Simulation summary

crystal, symmetry, system, functional, remark, result
cubic MgLaScCd, "F-43m, No. 216", +1% strain applied along the [100] axis, LDA, -, "density of states within about 0.2 eV of the Fermi level 1.177 states/eV per atom; mean Fermi velocity 2.618 10⁵ m/s; energy relative to the unstrained cell 0.456 meV/atom; uniaxial stress, positive in tension 0.546 GPa"
Pt2Mo-type VNi2, "Immm, No. 71", -2.4% equibiaxial strain in (001), HSE12, -, "density of states within about 0.2 eV of the Fermi level 0.480 states/eV per atom; mean Fermi velocity 6.097 10⁵ m/s; energy relative to the unstrained cell 17.96 meV/atom; mean in-plane stress, positive in tension -11.47 GPa"
cubic Mo3Rh, "Fm-3m, No. 225", -, HSE, -, density of states within about 0.2 eV of the Fermi level 1.491 states/eV per atom; mean Fermi velocity 3.021 10⁵ m/s
Hf2Nb2Al3, P6/mmm, on the lattice of Hf2Zr2Al3, HISS, -, density of states within about 0.2 eV of the Fermi level 0.456 states/eV per atom
Ta2CuAl5, P4/mmm, -, HSE, -, density of states within about 0.2 eV of the Fermi level 0.349 states/eV per atom
tetragonal SrMgZnAl2, "I-4m2, No. 119", lattice fixed to that of SrMgZnGa2, WC, -, density of states within about 0.2 eV of the Fermi level 0.427 states/eV per atom
tetragonal V7Cr, "I4/mmm, No. 139", -, LDA, -, density of states within about 0.2 eV of the Fermi level 1.617 states/eV per atom
Ni2Zn2Ge, P-3m1, -, HSEsol, "doubtful: the average over energy may be far from the value at the Fermi level itself, and can even change the other way", density of states within about 0.2 eV of the Fermi level 0.326 states/eV per atom
orthorhombic Y2PdAuAl4, "Amm2, No. 38", -, LAK, -, density of states within about 0.2 eV of the Fermi level 0.234 states/eV per atom
Al5N2P2As, R3m, "-3% uniaxial strain along [1-100], other dimensions held", optB88-vdW, -, density of states within about 0.2 eV of the Fermi level 0.054 states/eV per atom
hexagonal barium disilicide, "P6/mmm, No. 191", "ε = +1% along [11-20], all other strain components zero", revTPSS, -, "density of states within about 0.2 eV of the Fermi level 0.582 states/eV per atom; mean Fermi velocity 5.634 10⁵ m/s; energy relative to the unstrained cell 0.642 meV/atom; uniaxial stress, positive in tension 0.741 GPa"
trigonal Ti2TaC3, "P-3m1, No. 164", -, HSE, -, density of states within about 0.2 eV of the Fermi level 0.194 states/eV per atom
hexagonal Mn2Ge, "P63/mmc, No. 194", -, MS1, -, density of states within about 0.2 eV of the Fermi level 0.446 states/eV per atom; spin polarisation near the Fermi level 22.27 %; largest spin moment on one atom 3.158 μB
NbO, Pm-3m, +0.5% uniaxial strain along [111], WC, -, "density of states within about 0.2 eV of the Fermi level 0.377 states/eV per atom; energy relative to the unstrained cell 0.271 meV/atom; uniaxial stress, positive in tension 1.506 GPa"
HfZrTa2Ge2, I4mm, +1% uniaxial strain along [110], r2SCAN+SOC, -, "density of states within about 0.2 eV of the Fermi level 0.415 states/eV per atom; energy relative to the unstrained cell 1.856 meV/atom; uniaxial stress, positive in tension 3.140 GPa"
monoclinic Zr2CoSi2, "C2/m, No. 12", +0.8% strain applied along the [010] axis, GGA-PBEsol, -, "density of states within about 0.2 eV of the Fermi level 0.702 states/eV per atom; energy relative to the unstrained cell 0.519 meV/atom; uniaxial stress, positive in tension 1.475 GPa"
orthorhombic SrCaCd2, "Amm2, No. 38", -, SCAN, -, density of states within about 0.2 eV of the Fermi level 0.831 states/eV per atom; mean Fermi velocity 4.479 10⁵ m/s
tetragonal CaMg2Pd3, "P4/mmm, No. 123", -, GGA-PBEsol, doubtful, density of states within about 0.2 eV of the Fermi level 0.367 states/eV per atom
trigonal TiMo2S5Se, "P3m1, No. 156", -, GGA-PBEsol, -, density of states within about 0.2 eV of the Fermi level 0.203 states/eV per atom
Ca2RuZnO6, I4/m, on the lattice of Sr2RuZnO6, GGA-PBEsol, -, density of states within about 0.2 eV of the Fermi level 0.416 states/eV per atom; spin polarisation near the Fermi level 96.32 %; largest spin moment on one atom 1.098 μB
cubic HfTiMoPd, "F-43m, No. 216", lattice fixed to that of HfTiMoCu, HSE, -, density of states within about 0.2 eV of the Fermi level 0.308 states/eV per atom; mean Fermi velocity 4.758 10⁵ m/s
cubic Mo6IrAl, "Pm-3, No. 200", -, r2SCAN+SOC, doubtful, density of states within about 0.2 eV of the Fermi level 1.001 states/eV per atom
tetragonal AgCoB, "P4/nmm, No. 129", -, MS-PBEl, -, density of states within about 0.2 eV of the Fermi level 0.361 states/eV per atom
3R-NbSe2, R3m, +0.5% biaxial strain in the (0001) plane, LAK, -, density of states within about 0.2 eV of the Fermi level 0.924 states/eV per atom; mean Fermi velocity 2.283 10⁵ m/s
Ta2CrRu, Fm-3m, -, r²SCAN, -, density of states within about 0.2 eV of the Fermi level 0.252 states/eV per atom; mean Fermi velocity 4.869 10⁵ m/s
trigonal Zr2SSeTe2, "P3m1, No. 156", at 1 gigapascals, r²SCAN, -, density of states within about 0.2 eV of the Fermi level 0.141 states/eV per atom
SrBi2Se6, P-31m, -, r²SCAN, -, density of states within about 0.2 eV of the Fermi level 0.475 states/eV per atom
antiperovskite Cr3PtN, -, -, HSE, not the ground state; doubtful, density of states within about 0.2 eV of the Fermi level 0.534 states/eV per atom
tetragonal ditungsten boride, "I4/mcm, No. 140", +3% strain applied along the [100] axis, HSE, -, "density of states within about 0.2 eV of the Fermi level 0.426 states/eV per atom; energy relative to the unstrained cell 14.88 meV/atom; uniaxial stress, positive in tension 12.81 GPa"
hexagonal NbMoCN, "P-6m2, No. 187", -, GGA-PBEsol, -, density of states within about 0.2 eV of the Fermi level 0.305 states/eV per atom; shear modulus (Hill average) 221.2 GPa; Young's modulus (Hill average) 545.2 GPa; elastic constant C11 551.0 GPa; elastic constant C12 202.2 GPa; elastic constant C13 202.3 GPa
monoclinic PtCd3, "C2/m, No. 12", -, r²SCAN, -, density of states within about 0.2 eV of the Fermi level 0.329 states/eV per atom; mean Fermi velocity 9.414 10⁵ m/s
Ti2GeC, R3m, -, LDA, -, density of states within about 0.2 eV of the Fermi level 0.474 states/eV per atom; mean Fermi velocity 4.199 10⁵ m/s